formula, space group, theory, result
tetragonal Sr2Rh4ZnAs3, P-4m2, r2SCAN, "electrons per atom (filled shells, As 4p) 3.8; band centre from the Fermi level (filled shells, As 4p) -4.12 eV"
tetragonal Fe2TiGe, P4/mmm, r2SCAN, "electrons per atom (filled shells, Fe 3d) 6.7; band centre from the Fermi level (filled shells, Fe 3d) -2.53 eV; electrons per atom (filled shells, Ti 3d) 3.0; band centre from the Fermi level (filled shells, Ti 3d) -2.03 eV; electrons per atom (filled shells, Ge 4s) 1.5; band centre from the Fermi level (filled shells, Ge 4s) -9.33 eV"
monoclinic C15H18BrNO4S, P2_1, r2SCAN+rVV10, "electrons per atom (filled shells, N 2p) 3.3; band centre from the valence band top (filled shells, N 2p) -5.17 eV; electrons per atom (filled shells, S 3p) 4.0; band centre from the valence band top (filled shells, S 3p) -2.24 eV; electrons per atom (filled shells, Br 4p) 5.0; band centre from the valence band top (filled shells, Br 4p) -2.43 eV"
orthorhombic Sc2Rh2Zn, Immm, r2SCAN, "electrons per atom (filled shells, Sc 3d) 1.8; band centre from the Fermi level (filled shells, Sc 3d) -2.32 eV; electrons per atom (filled shells, Rh 4d) 8.6; band centre from the Fermi level (filled shells, Rh 4d) -2.60 eV; electrons per atom (filled shells, Zn 3d) 9.9; band centre from the Fermi level (filled shells, Zn 3d) -7.25 eV"
Rb5O2F, Cmcm, r2SCAN+rVV10, "electrons per atom (filled shells, Rb 4p) 6.0; band centre from the valence band top (filled shells, Rb 4p) -11.12 eV; electrons per atom (filled shells, O 2p) 5.4; band centre from the valence band top (filled shells, O 2p) -0.31 eV; electrons per atom (filled shells, F 2p) 5.9; band centre from the valence band top (filled shells, F 2p) -4.35 eV"
α-gold monoselenide, -, r2SCAN+rVV10, "electrons per atom (filled shells, Au 5d) 9.5; band centre from the Fermi level (filled shells, Au 5d) -3.99 eV; electrons per atom (filled shells, Se 4p) 4.4; band centre from the Fermi level (filled shells, Se 4p) -3.52 eV"
orthorhombic Ba2AsS3Br, Pnma, r2SCAN+rVV10, "electrons per atom (filled shells, Ba 5p) 6.0; band centre from the valence band top (filled shells, Ba 5p) -12.11 eV; electrons per atom (filled shells, As 4s) 1.7; band centre from the valence band top (filled shells, As 4s) -10.45 eV; electrons per atom (filled shells, As 4p) 2.9; electrons per atom (filled shells, S 3p) 4.9"
monoclinic CeFe2GeO6, C2/m, r2SCAN+U, "electrons per atom (filled shells, Ge 4s) 0.6; band centre from the valence band top (filled shells, Ge 4s) -8.25 eV; electrons per atom (filled shells, Ge 4p) 0.9; band centre from the valence band top (filled shells, Ge 4p) -5.46 eV; electrons per atom (filled shells, O 2p) 4.9; band centre from the valence band top (filled shells, O 2p) -3.37 eV"
cubic BaPdP, P2_13, r2SCAN, "electrons per atom (filled shells, Ba 5p) 6.0; band centre from the Fermi level (filled shells, Ba 5p) -13.69 eV; electrons per atom (filled shells, Pd 4d) 9.3; band centre from the Fermi level (filled shells, Pd 4d) -3.43 eV; electrons per atom (filled shells, P 3p) 4.2; band centre from the Fermi level (filled shells, P 3p) -3.09 eV"
C10H12As2Cl4O2S2, P21/c, r2SCAN+rVV10, "electrons per atom (filled shells, C 2p) 2.8; band centre from the valence band top (filled shells, C 2p) -5.46 eV; electrons per atom (filled shells, H 1s) 0.7; band centre from the valence band top (filled shells, H 1s) -5.75 eV; electrons per atom (filled shells, As 4s) 1.8; band centre from the valence band top (filled shells, As 4s) -10.33 eV"
hexagonal Hf3Ti3CoTe2, P-62m, r2SCAN, "electrons per atom (filled shells, Hf 5d) 3.4; band centre from the Fermi level (filled shells, Hf 5d) -2.37 eV; electrons per atom (filled shells, Ti 3d) 3.0; band centre from the Fermi level (filled shells, Ti 3d) -1.52 eV; electrons per atom (filled shells, Co 3d) 7.8; band centre from the Fermi level (filled shells, Co 3d) -2.10 eV"
trigonal Ti8Ga4CN3, P-3m1, r2SCAN, "electrons per atom (filled shells, Ti 3d) 2.7; band centre from the Fermi level (filled shells, Ti 3d) -2.54 eV; electrons per atom (filled shells, Ga 4s) 1.2; band centre from the Fermi level (filled shells, Ga 4s) -6.24 eV; electrons per atom (filled shells, Ga 4p) 2.3; band centre from the Fermi level (filled shells, Ga 4p) -2.88 eV"
tetragonal ScRh4PdGa2, P4/mmm, r2SCAN, "electrons per atom (filled shells, Ga 4s) 1.2; band centre from the Fermi level (filled shells, Ga 4s) -6.97 eV; electrons per atom (filled shells, Ga 4p) 2.2; band centre from the Fermi level (filled shells, Ga 4p) -3.62 eV"
tetragonal La4Ga, P-42_1c, r2SCAN, "electrons per atom (filled shells, La 5d) 2.2; band centre from the Fermi level (filled shells, La 5d) -1.02 eV; electrons per atom (filled shells, La 4f) 0.1; band centre from the Fermi level (filled shells, La 4f) -0.67 eV; electrons per atom (filled shells, Ga 4s) 1.2; band centre from the Fermi level (filled shells, Ga 4s) -5.77 eV"
PbReO4I, Pmn21, r2SCAN, "electrons per atom (filled shells, O 2p) 4.7; band centre from the valence band top (filled shells, O 2p) -3.85 eV; electrons per atom (filled shells, I 5p) 5.3; band centre from the valence band top (filled shells, I 5p) -1.25 eV"
hexagonal YRhAs, P-62m, r2SCAN, "electrons per atom (filled shells, Y 4d) 2.2; band centre from the Fermi level (filled shells, Y 4d) -3.12 eV; electrons per atom (filled shells, Rh 4d) 8.3; band centre from the Fermi level (filled shells, Rh 4d) -2.60 eV; electrons per atom (filled shells, As 4s) 1.5; band centre from the Fermi level (filled shells, As 4s) -11.97 eV"
triclinic Ba3(PSe4)(PO4), P-1, r2SCAN, "electrons per atom (filled shells, Se 4p) 4.7; band centre from the valence band top (filled shells, Se 4p) -1.85 eV"
monoclinic BaSr2OsO6(O2), P2/m, r2SCAN, "electrons per atom (filled shells, Ba 5p) 5.9; band centre from the valence band top (filled shells, Ba 5p) -11.32 eV; electrons per atom (filled shells, Os 5d) 4.6; band centre from the valence band top (filled shells, Os 5d) -6.45 eV; electrons per atom (filled shells, O 2p) 4.8; band centre from the valence band top (filled shells, O 2p) -3.03 eV"
RaCeMn2O5, P4/mmm, r2SCAN+U, "electrons per atom (filled shells, Ce 5d) 1.3; band centre from the Fermi level (filled shells, Ce 5d) -4.84 eV; electrons per atom (filled shells, Ce 4f) 1.0; band centre from the Fermi level (filled shells, Ce 4f) -1.10 eV; electrons per atom (filled shells, Mn 3d) 5.1; band centre from the Fermi level (filled shells, Mn 3d) -4.01 eV"
tetragonal Pd4Cu3As, I4/mmm, r2SCAN, "electrons per atom (filled shells, As 4p) 3.5; band centre from the Fermi level (filled shells, As 4p) -5.09 eV"
ScMgAgIn, F-43m, r2SCAN, "electrons per atom (filled shells, Sc 3d) 2.0; band centre from the Fermi level (filled shells, Sc 3d) -1.83 eV; electrons per atom (filled shells, Ag 4d) 9.8; band centre from the Fermi level (filled shells, Ag 4d) -5.35 eV; electrons per atom (filled shells, In 5s) 1.4; band centre from the Fermi level (filled shells, In 5s) -6.17 eV"
orthorhombic LaAlS3, Pna2_1, r2SCAN, "electrons per atom (filled shells, La 5d) 1.6; electrons per atom (filled shells, La 4f) 0.2; band centre from the valence band top (filled shells, La 4f) -1.30 eV; electrons per atom (filled shells, Al 3p) 1.6; electrons per atom (filled shells, S 3p) 4.8; band centre from the valence band top (filled shells, S 3p) -1.88 eV"
tetragonal YbCu4Ga8, I4/mmm, r2SCAN, "electrons per atom (filled shells, Ga 4s) 1.1; band centre from the Fermi level (filled shells, Ga 4s) -6.79 eV; electrons per atom (filled shells, Ga 4p) 2.2; band centre from the Fermi level (filled shells, Ga 4p) -4.44 eV"
SrFe4P12, Im-3, r2SCAN, "electrons per atom (filled shells, Fe 3d) 7.1; band centre from the Fermi level (filled shells, Fe 3d) -1.50 eV; electrons per atom (filled shells, P 3p) 3.5; band centre from the Fermi level (filled shells, P 3p) -3.93 eV"